| Formula | Symmetry | Case | measured | Theory | Remark | Surface energy [J/m²] |
|---|---|---|---|---|---|---|
| (001)-oriented BaAu2SiSe4 surface | I222 | 4.1 Å film | - | HSE06 | - | 0.3 |
| (110)-oriented MnNiSn surface | F-43m | 8.2 Å film | - | SevenNet-0 (machine-learned potential) | - | 1.1 |
| (100)-oriented Hf6FeNi surface | I4/mmm | 4.5 Å film | - | r2SCAN | - | 1.7 |
| (110)-oriented TaNb4CN4 surface | I4mm | 6.6 Å film | - | SevenNet-l3i5 (machine-learned potential) | - | 1.0 |
| (11-20)-oriented MgO surface | P63mc | 4.9 Å film | MgO (phase not stated): surface energy = 1.2 J/m² (single crystal, 77 K, approximate mean effective surface energy to initiate cleavage, pre-cracked and tested at -196 C, double-cantilever beam cleavage) | HISS | doubtful: it includes the strain energy of another functional's geometry | 1.5 |
| (010)-oriented In2MnZr2S6 surface | C2/m | 10.9 Å film | - | HSE06 | not the ground state | 0.7 |
| Ca2AuO2Br | R-3m | (11-20) surface, 7.5 Å film | - | r2SCAN+D4 | - | 0.8 |
| (110)-oriented MgLa2 surface | P4/mmm | 5.3 Å film | - | SG4 | doubtful: it includes the strain energy of another functional's geometry | 0.9 |
| (110)-oriented NbV5W4 surface | P4/mmm | 8.6 Å film | - | HISS | doubtful: it includes the strain energy of another functional's geometry | 3.2 |
| (110)-oriented ordered Mg0.5Zn0.5Zr2 surface | P4/mmm | 4.4 Å film | - | HSE06 | doubtful: it includes the strain energy of another functional's geometry | 1.5 |
| (110)-oriented ordered Cd0.5Zn0.5S surface | I-42d | 4.0 Å film | - | PBEsol | - | 0.4 |
| LaIrAl2 | R3m | (11-20) surface, 8.7 Å film | - | vdW-DF | doubtful: it includes the strain energy of another functional's geometry | 1.2 |
| (110)-oriented TaRuAu surface | I4mm | 4.7 Å film | - | HSEsol | doubtful: it includes the strain energy of another functional's geometry | 2.2 |
| (001)-oriented CoGe surface | Pnma | 6.0 Å film | - | HSE06 | doubtful: it includes the strain energy of another functional's geometry | 2.0 |
| (10-10)-oriented ordered Sc0.5Ga0.5N surface | R-3m | 3.6 Å film | - | HSE06 | - | 1.8 |
| (110)-oriented Zr2NbBi surface | P4/mmm | 12.9 Å film | - | PBEsol | - | 1.4 |